Computed values

crystal	space group	case	theory	remark	ΔH relative to C2/m [meV atom⁻¹]
CrBr2	P42/mnm	at 3 GPa	LDA	doubtful	-0.720